MgTi4N5 (C2/m)
functional: phonons alone in r2SCAN, at 300 K
mean free path of conduction electrons at 300 K with the r2SCAN meta-GGA: 3.0 nm

rhombohedral Zr5Y3O3N4 (No. 160)
functional: phonons alone in r2SCAN, at 300 K
mean free path of conduction electrons at 300 K with the r2SCAN meta-GGA: 3.0 nm

orthorhombic Ni3Pr2Si5 (No. 72)
functional: phonons alone in r2SCAN, at 300 K
mean free path of conduction electrons at 300 K with the r2SCAN meta-GGA: 11.1 nm

tetragonal Co2Nd3B2N3 (No. 139)
functional: phonons alone in r2SCAN, at 300 K
mean free path of conduction electrons at 300 K with the r2SCAN meta-GGA: 8.9 nm

La3Au4Si4 (Immm)
functional: phonons alone in r2SCAN, at 300 K
mean free path of conduction electrons at 300 K with the r2SCAN meta-GGA: 6.1 nm

monoclinic CuRhNd2 (No. 11)
functional: phonons alone in r2SCAN, at 300 K
mean free path of conduction electrons at 300 K with the r2SCAN meta-GGA: 4.4 nm

monoclinic NiTa2As (No. 11)
functional: phonons alone in r2SCAN, at 300 K
mean free path of conduction electrons at 300 K with the r2SCAN meta-GGA: 4.6 nm

η-Hf3N2 (R-3m)
functional: phonons alone in r2SCAN, at 300 K
mean free path of conduction electrons at 300 K with the r2SCAN meta-GGA: 7.3 nm

tetragonal Pb12Cs (No. 139)
functional: phonons alone in r2SCAN, at 300 K
mean free path of conduction electrons at 300 K with the r2SCAN meta-GGA: 2.1 nm

Zr4CuO2 (Cmcm)
functional: phonons alone in r2SCAN, at 300 K
mean free path of conduction electrons at 300 K with the r2SCAN meta-GGA: 3.6 nm

cubic Ru6Nb2B (No. 225)
functional: phonons alone in r2SCAN, at 300 K
mean free path of conduction electrons at 300 K with the r2SCAN meta-GGA: 8.0 nm

Sc3Ti5N8 (R-3m)
functional: phonons alone in r2SCAN, at 300 K
mean free path of conduction electrons at 300 K with the r2SCAN meta-GGA: 4.6 nm

Ti3SiC2 (P63/mmc)
functional: phonons alone in r2SCAN, at 300 K
mean free path of conduction electrons at 300 K with the r2SCAN meta-GGA: 9.0 nm

orthorhombic Ta6Si5 (No. 72)
functional: phonons alone in r2SCAN, at 300 K
mean free path of conduction electrons at 300 K with the r2SCAN meta-GGA: 2.6 nm

trigonal Nb6TlSe8 (No. 147)
functional: phonons alone in r2SCAN, at 300 K
mean free path of conduction electrons at 300 K with the r2SCAN meta-GGA: 1.8 nm

tetragonal SnY5Te4 (No. 87)
functional: phonons alone in r2SCAN, at 300 K
mean free path of conduction electrons at 300 K with the r2SCAN meta-GGA: 5.9 nm

orthorhombic RhPt2Ge (No. 69)
functional: phonons alone in r2SCAN, at 300 K
mean free path of conduction electrons at 300 K with the r2SCAN meta-GGA: 2.5 nm

tetragonal CdAgZr2 (No. 99)
functional: phonons alone in r2SCAN, at 300 K
mean free path of conduction electrons at 300 K with the r2SCAN meta-GGA: 8.7 nm

tetragonal Ga6PdLa (No. 123)
functional: phonons alone in r2SCAN, at 300 K
mean free path of conduction electrons at 300 K with the r2SCAN meta-GGA: 8.0 nm

orthorhombic Nd4As3Te (No. 65)
functional: phonons alone in r2SCAN, at 300 K
mean free path of conduction electrons at 300 K with the r2SCAN meta-GGA: 12.6 nm

orthorhombic AlIr4Sc3 (No. 47)
functional: phonons alone in r2SCAN, at 300 K
mean free path of conduction electrons at 300 K with the r2SCAN meta-GGA: 124.5 nm

In3SiO6 (R-3)
functional: phonons alone in r2SCAN, at 300 K
mean free path of conduction electrons at 300 K with the r2SCAN meta-GGA: 4.5 nm

tetragonal In2Hg2Sr (No. 139)
functional: phonons alone in r2SCAN, at 300 K
mean free path of conduction electrons at 300 K with the r2SCAN meta-GGA: 7.3 nm

monoclinic Ir2Sc6O (No. 14)
functional: phonons alone in r2SCAN, at 300 K
mean free path of conduction electrons at 300 K with the r2SCAN meta-GGA: 1.5 nm

orthorhombic Zn5Ni2La (No. 71)
functional: phonons alone in r2SCAN, at 300 K
mean free path of conduction electrons at 300 K with the r2SCAN meta-GGA: 5.9 nm

Zr4NiZn (I422)
functional: phonons alone in r2SCAN, at 300 K
mean free path of conduction electrons at 300 K with the r2SCAN meta-GGA: 1.2 nm

monoclinic Sc6N5 (No. 12)
functional: phonons alone in r2SCAN, at 300 K
mean free path of conduction electrons at 300 K with the r2SCAN meta-GGA: 14.4 nm

orthorhombic AlPd2Y2 (No. 71)
functional: phonons alone in r2SCAN, at 300 K
mean free path of conduction electrons at 300 K with the r2SCAN meta-GGA: 5.6 nm